DFT results

When BiNi2GaO6 [R3] is calculated with vdW-DF-cx+U (remark: doubtful: the run may have ended in a false, metastable or unconverged electronic or spin state), the maximum site-projected spin moment is 1.771 Bohr magnetons.

When Na5H4F [R-3m] (biaxially strained by +1% in the (0001) plane) is calculated with mBJ (remark: doubtful), the harmonic average of the effective mass of holes over crystal directions is 4.945 m_e.